Simulation summary

## lanthanum (La) (P6₃/mmc, hexagonal), (0001) slab
r2SCAN meta-GGA results
E_surf: 0.75 J m⁻²

## Cu₄SrAs₂ (R-3m, rhombohedral)
r2SCAN meta-GGA results
crystal elongation from the Wulff construction: 1.09
degree of flatness of the equilibrium particle shape: 1
area fraction of the dominant facet family in the Wulff shape: 28 %
⟨γ⟩_Wulff: 0.805 J m⁻²
energy of formation of a 5 nm nanocrystal: -0.301 eV per atom
sphericity of the equilibrium crystal shape: 0.96

## platinum digermanide (PtGe₂) (Pnnm, orthorhombic), (001) slab
RPBE results
electron work function: 4.46 eV

## Ti₂Zr₃Si₃ (P6₃/mcm, hexagonal), wavelength: 633, thickness: 10
r2SCAN meta-GGA results
smallest eigenvalue of the plasma frequency tensor: 2.09 eV
plasma frequency anisotropy ωp,mid/ωp,max along the principal axes: 1
reflectivity R(λ = 633 nm): 55 %
−ε′/ε″ (633 nm): 0.00
lightness in CIE L*a*b* colour space: 78
a* (redness/greenness): -2